## clean Rh(111) surface, surface Rh atom (bonded to 9 Rh, and to S of the adsorbate; 0.1 Å above the adsorbate-free surface's top heavy atom; one of 2 alike) beside intact adsorbed H2S, surface concentration Γ = 1.01 nm⁻²
r2SCAN+rVV10 results
remark: at best metastable, as a reacted form is lower
smallest bond length d(Rh–Rh): 2.65 Å
longest Rh–Rh bond: 2.77 Å
r(Rh_surf–S_ads): 2.25 Å